Simulation summary

r2SCAN with semicore states gives the 24 In atoms in non-crystalline InGaZnO4 formed by cooling at 3 kelvin per picosecond (melt-quench model no. 1, without defects) (remark: such values missed their lab check, which had only other elements; a learned potential made the glass) a mean size of the quadrupole coupling C_Q of ¹¹⁵In (over all) of 224 MHz, a mean size of the quadrupole coupling C_Q of ¹¹⁵In (over the 11 bonded to 5 O) of 259 MHz and a mean size of the quadrupole coupling C_Q of ¹¹⁵In (over the 12 bonded to 6 O) of 194 MHz.